* PbCdTe<sub>2</sub> in R-3m, neutral native Pb interstitial, 28-atom simulation cell, with respect to the elemental phases: PBE energy of formation 1.29 eV
* Cu<sub>2</sub>HfP<sub>2</sub>(10-11) in P-3m1, 8.6 Å thick layer: PBEsol ⟨d<sub>NN</sub>⟩ 2.325 Å, distance between the top and bottom atomic planes of the slab 8.481 Å, separation of the closest pair of atoms 2.232 Å